MgCdHg$_{2}$Se$_{4}$ (I$\bar{4}$2m) (+1.6% [100] uniaxial strain) was studied in evGW0@r²SCAN, where its theoretical minimum direct band gap equals 0.956 eV.
Within HSE, Cs2TeN2 (R-3m) is found to have a theoretical minimum direct band gap of 2.437 eV.
Within HSE, BaB$_{2}$GeO$_{6}$ (R$\bar{3}$) is found to have a theoretical minimum direct band gap of 6.396 eV.
Within GGA-PBEsol, Hg$_{2}$Zn$_{3}$S$_{4}$Se (Imm2) is found to have a theoretical minimum direct band gap of 0.460 eV.
Within HSE, CaMgAsO4F (C2/c) is found to have a theoretical minimum direct band gap of 6.327 eV.
La$_{2}$ZnPtO$_{6}$ (R$\bar{3}$) was studied in GW (G0W0 from HSE06), where its theoretical minimum direct band gap equals 4.107 eV.
CdSc$_{2}$Se$_{4}$ (P$\bar{4}$2m) was studied in DD-r²SCANH, where its theoretical minimum direct band gap equals 3.429 eV.
Within HSE06+D3, Zr$_{3}$S$_{2}$Se$_{4}$ (R3) is found to have a theoretical minimum direct band gap of 1.901 eV.
Cs$_{2}$Ag$_{2}$SeTe (P4mm) was studied in r²SCAN, where its theoretical minimum direct band gap equals 1.369 eV.
Ga$_{4}$Te$_{3}$Se (P3m1) was studied in HSE06+D3, where its theoretical minimum direct band gap equals 1.098 eV.
Mg$_{2}$CdZn$_{2}$Se$_{5}$ (I$\bar{4}$m2) was studied in r²SCAN+rVV10, where its theoretical minimum direct band gap equals 1.931 eV.
CsKZrF$_{6}$ (P312) (-4.5% biaxial strain in (10$\bar{1}$0), no Poisson relaxation) was studied in HSEsol, where its theoretical minimum direct band gap equals 9.064 eV.
InScF6 (Fm-3m) was studied in GW (G0W0 from HSE06), where its theoretical minimum direct band gap equals 10.63 eV.
Ba$_{2}$ZrPtO$_{6}$ (Fm$\bar{3}$m) was studied in HSE, where its theoretical minimum direct band gap equals 3.274 eV.
SiH$_{3}$Br (Cmc2$_{1}$) was studied in evGW@r²SCAN, where its theoretical minimum direct band gap equals 8.900 eV.
Ge$_{3}$Si$_{2}$ (R$\bar{3}$m) ((0001)-plane biaxial strain: +1.5%) was studied in SCAN, where its theoretical minimum direct band gap equals 0.670 eV.